DFT results

ordered BiSbSe1.5Te1.5, neutral Sb-on-Te antisite (3-fold site) in a sheet, 20-atom supercell / hybrid DFT (HSE06) (remark: doubtful) / valence band maximum below the vacuum level 5.37 eV
orthorhombic lanthanum iron carbide (La3FeC3) (space group Cmcm, #63), (001)-oriented surface, thickness t = 8.2 Å / HSE12s (remark: doubtful: it includes the strain energy of another functional's geometry) / surface energy 0.92 J/m^2
rhombohedral magnesium titanium carbide (MgTi2C) (space group R3m, #160), C-site P, 1/7 substitution / DFT (r2SCAN) / substitution energy E_sub 0.50 eV
triclinic TeBr4 (space group P-1, #2), neutral Te vacancy, 30-atom supercell / PBEsol+D3(BJ) / calculated width of the largest electronic gap close to EF 1.392 eV / calculated energy of the lowest unoccupied state relative to the highest occupied state 1.392 eV
monoclinic calcium yttrium silver sulfide (CaYAgS3) (space group P21/m, #11), (100)-oriented surface, thickness t = 7.3 Å / hybrid DFT (HSE06) / calculated direct gap Eg,dir 1.641 eV
tetragonal intermetallic MnAl3 (space group P42/mnm, #136), (100)-oriented surface, thickness t = 9.3 Å / DFT-PBEsol / work function 4.07 eV
AsSBr (space group P21/m), sheet, 1 layer / HSE06+D3 / average distance from each atom to its closest neighbor 2.434 Å / z_max − z_min of the atomic positions 3.689 Å / cell length a 3.711 Å / b 6.507 Å
ordered Sr1.5Ca0.5Zn, (110) slab, approx. thickness 8 Å, Cd instead of the outermost Ca / DFT-PBEsol / N(E) within ~0.2 eV of EF 0.918 states/eV per atom